Calculated properties

compound  system  functional  remark  effective correlation energy U_eff at charge state +3 [eV]  effective correlation energy U_eff at charge state +2 [eV]
near-interface Si_C defect in SiO2/4H-SiC(1-100)  on the 4H-SiC side, 0.7 Å from interface 1, site with 4 Si nearest neighbors  TASK  one site in one model; includes a wider rearrangement of the stack; the same calculation in HSE06 missed its lab check  0.11  0.91